Q: What does LDA on r2SCAN+rVV10 geometries give for a TiN(001)/P4mm-PbTiO₃(001)/TiN(001) capacitor under short-circuit boundary conditions (16 cation planes thick, ending in TiO2 below and PbO above, rock-salt TiN strained to fit the film, abrupt single-domain model) (remark: not checked against measurements; the electrode is strained by up to 8.1%; sensitive to the k-mesh; carriers spilled into the film in r2SCAN+rVV10, so barriers and fields reflect a pinned band edge, not the interface; such voltages were far off in lab checks, mostly with the wrong sign)?
A: The built-in bias V_bi (TE minus BE electron barrier, D = 0) is 0.03 V.

Task: estimate the RPBE on r2SCAN+rVV10 geometries result for the Al(111)/w-Al₀.₆₇Sc₀.₃₃N(0001)/Al(111) capacitor in short circuit (8 cation planes thick, ordered alloy with zigzag chains of the rarer cation, fcc Al strained to fit the film, abrupt single-domain model, with 1/3 H added for each outermost cation at its top interface) (remark: not checked against measurements; an electrode reconstructed; such voltages were far off in lab checks, mostly with the wrong sign).
Answer: built-in bias V_bi (TE minus BE electron barrier, D = 0) -0.04 V

Q: What does TASK on r2SCAN+rVV10 geometries give for (001)-oriented polar orthorhombic Hf₀.₅Zr₀.₅O₂ (space group Pca2_1) between short-circuited titanium-terminated TiN(111) electrodes (8 cation planes thick, ordered alloy, rock-salt TiN strained to fit the film, abrupt single-domain model, polarization counted from cubic fluorite, with Ti in place of all the outermost cations at its top interface) (remark: not checked against measurements; sensitive to spin; such voltages were far off in lab checks, mostly with the wrong sign)?
A: The built-in bias V_bi (TE minus BE electron barrier, D = 0) is 0.29 V.

Q: What does RPBE on r2SCAN+rVV10 geometries give for a short-circuited Mo(110)/Hf₀.₅Zr₀.₅O₂(001)/Mo(110) capacitor with a polar Pca2_1 film (8 cation planes thick, ordered alloy, bcc Mo strained to fit the film, abrupt single-domain model, polarization counted from cubic fluorite, with Al in place of all the outermost cations and 1/2 O removed for each outermost cation at its top interface) (remark: not checked against measurements; such voltages were far off in lab checks, mostly with the wrong sign)?
A: The built-in bias V_bi (TE minus BE electron barrier, D = 0) is 0.42 V.

Q: What does LDA on r2SCAN+rVV10 geometries give for a short-circuited Ru(0001)/Hf₀.₅Zr₀.₅O₂(111)/Ru(0001) capacitor with a polar Pca2_1 film (6 cation planes thick, ordered alloy, hcp Ru strained to fit the film, abrupt single-domain model, polarization counted from cubic fluorite, with 1/2 O removed for each outermost cation at its top interface) (remark: not checked against measurements; such voltages were far off in lab checks, mostly with the wrong sign)?
A: The built-in bias V_bi (TE minus BE electron barrier, D = 0) is -0.24 V.

Task: estimate the LDA on r2SCAN+rVV10 geometries result for a shorted capacitor of wurtzite Al0.67Sc0.33N (0001) between Mo(110) electrodes (8 cation planes thick, ordered alloy with zigzag chains of the rarer cation, bcc Mo strained to fit the film, abrupt single-domain model, with 2/3 N added for each outermost cation at its top interface) (remark: not checked against measurements; an electrode reconstructed; such voltages were far off in lab checks, mostly with the wrong sign).
Answer: built-in bias V_bi (TE minus BE electron barrier, D = 0) 0.45 V

Task: estimate the RPBE on r2SCAN+rVV10 geometries result for a short-circuited W(110)/Hf₀.₅Zr₀.₅O₂(001)/W(110) capacitor with a polar Pca2_1 film (8 cation planes thick, ordered alloy, bcc W strained to fit the film, abrupt single-domain model, polarization counted from cubic fluorite, with 1/2 O added and 1/2 H added for each outermost cation at its top interface) (remark: not checked against measurements; such voltages were far off in lab checks, mostly with the wrong sign).
Answer: built-in bias V_bi (TE minus BE electron barrier, D = 0) -0.06 V

Task: estimate the LDA on r2SCAN+rVV10 geometries result for a shorted MIM structure with cobalt-terminated CoAl(001) plates and a (001)-oriented P4mm BaTiO₃ insulator (16 cation planes thick, ending in TiO2 below and BaO above, CsCl-type CoAl strained to fit the film, abrupt single-domain model) (remark: not checked against measurements; carriers spilled into the film in r2SCAN+rVV10, so barriers and fields reflect a pinned band edge, not the interface; sensitive to spin; such voltages were far off in lab checks, mostly with the wrong sign).
Answer: built-in bias V_bi (TE minus BE electron barrier, D = 0) -0.06 V

Q: What does PBEsol on r2SCAN+rVV10 geometries give for the Pt(111)/w-Al₀.₆₇Sc₀.₃₃N(0001)/Pt(111) capacitor in short circuit (8 cation planes thick, ordered alloy with zigzag chains of the rarer cation, fcc Pt strained to fit the film, abrupt single-domain model, with 1/3 H added for each outermost cation at its top interface) (remark: not checked against measurements; such voltages were far off in lab checks, mostly with the wrong sign)?
A: The built-in bias V_bi (TE minus BE electron barrier, D = 0) is 0.05 V.

Task: estimate the PBEsol on r2SCAN+rVV10 geometries result for a shorted capacitor of wurtzite Al0.67Sc0.33N (0001) between Ti-ended TiN(111) electrodes (8 cation planes thick, ordered alloy with zigzag chains of the rarer cation, rock-salt TiN strained to fit the film, single domain, with 1/3 N added for each outermost cation at its top interface) (remark: not checked against measurements; the electrode is strained by up to 5.6%; an interface reacted; carriers spilled into the film in r2SCAN+rVV10, so barriers and fields reflect a pinned band edge, not the interface; such voltages were far off in lab checks, mostly with the wrong sign).
Answer: built-in bias V_bi (TE minus BE electron barrier, D = 0) -0.51 V

Q: What does LDA on r2SCAN+rVV10 geometries give for a shorted MIM structure with rhodium-terminated RhAl(001) plates and a (001)-oriented P4mm PbTiO₃ insulator (16 cation planes thick, ending in TiO2 below and PbO above, CsCl-type RhAl strained to fit the film, abrupt single-domain model) (remark: not checked against measurements; the electrode is strained by up to 7.8%; carriers spilled into the film in r2SCAN+rVV10, so barriers and fields reflect a pinned band edge, not the interface; such voltages were far off in lab checks, mostly with the wrong sign)?
A: The built-in bias V_bi (TE minus BE electron barrier, D = 0) is 0.44 V.

Q: What does TASK on r2SCAN+rVV10 geometries give for a shorted capacitor of tetragonal (P4mm) PbTiO3 (001) between Pt(001) electrodes (17 cation planes thick, ending in TiO2, fcc Pt strained to fit the film, abrupt single-domain model, with Nb in place of all the outermost cations at its top interface) (remark: not checked against measurements; such voltages were far off in lab checks, mostly with the wrong sign)?
A: The built-in bias V_bi (TE minus BE electron barrier, D = 0) is -0.18 V.